Calculated properties

| compound | system | method | result |
|---|---|---|---|
| Sr+Ti co-substituted rocksalt AlN (cation-site fractions: 4.17% Sr, 4.17% Ti) | 0 GPa, Al44Sr2Ti2N48 quasirandom supercell, single configuration | r2SCAN+rVV10 | effective coordination number around Al 5.8; average bond distance of Al to its bonded neighbors 2.033 Å; effective coordination number around Ti 6.0; average bond distance of Ti to its bonded neighbors 2.066 Å; effective coordination number around Sr 6.0; average bond distance of Sr to its bonded neighbors 2.297 Å |
| layered hexagonal phase of AlN containing magnesium at 16.7% and hafnium at 16.7% of the cation sites, constrained to stay flat | wz (0001) in-plane lattice, ε_∥ = +1%, 1 SQS, Al32Mg8Hf8N48 | r2SCAN+rVV10 | effective coordination number around Al 3.7; average bond distance of Al to its bonded neighbors 1.875 Å; effective coordination number around Mg 4.2; average bond distance of Mg to its bonded neighbors 2.022 Å; effective coordination number around Hf 4.4; average bond distance of Hf to its bonded neighbors 2.042 Å |
| polar Pca2₁ HfO2 with cation-site fractions of 12.5% Al and 6.25% Mo | 0 GPa, Hf26Al4Mo2O64 quasirandom supercell, single configuration | r2SCAN+rVV10 | effective coordination number around Al 5.0; average bond distance of Al to its bonded neighbors 1.920 Å; effective coordination number around Hf 6.4; average bond distance of Hf to its bonded neighbors 2.114 Å; effective coordination number around Mo 4.8; average bond distance of Mo to its bonded neighbors 1.864 Å |
| layered hexagonal (held flat) AlN with Y on 33.3% of the cation sites | clamped to the wurtzite phase's (0001) plane at -3% biaxial strain, one quasi-random Al32Y16N48 cell | r2SCAN+rVV10 | effective coordination number around Al 3.3; average bond distance of Al to its bonded neighbors 1.831 Å; effective coordination number around Y 3.9; average bond distance of Y to its bonded neighbors 2.211 Å; effective coordination number around N 2.7; average bond distance of N to its bonded neighbors 1.865 Å |
| layered hexagonal (held flat) AlN with Mg on 8.33% of the cation sites and Hf on 8.33% of the cation sites | clamped to the wurtzite phase's (0001) plane at +3% biaxial strain, one quasi-random Al40Mg4Hf4N48 cell | r2SCAN+rVV10 | effective coordination number around Al 4.1; average bond distance of Al to its bonded neighbors 1.907 Å; effective coordination number around Mg 4.6; average bond distance of Mg to its bonded neighbors 2.047 Å; effective coordination number around Hf 4.6; average bond distance of Hf to its bonded neighbors 2.049 Å |